Simulation summary

At the r²SCAN+rVV10 level, hydroxylated α-quartz SiO2(0001) with 9.7 geminal silanols per nm², after adsorption of 5.6 HCl per nm² (1.44 nm² cell) shows an E_VBM − E_vac of the slab of -7.83 eV and a conduction band minimum of the slab relative to vacuum of -2.32 eV.
At the r²SCAN+rVV10 level, the reaction AsH3(g) + Cl* → AsH2* + HCl(g) (exchange with a surface group; the two bonds swap partners) at a surface Si atom on Si(111) covered with adsorbed chlorine (1.15 nm² cell) (remark: its k-points omit Γ, so the gap may be too wide) shows a vacuum-aligned highest occupied eigenvalue of the initial slab of -6.01 eV, a lowest unoccupied orbital energy of the unreacted slab on the vacuum scale of -4.82 eV and an E_HOMO − E_vac of the slab after the reaction step with any gaseous product removed of -5.84 eV.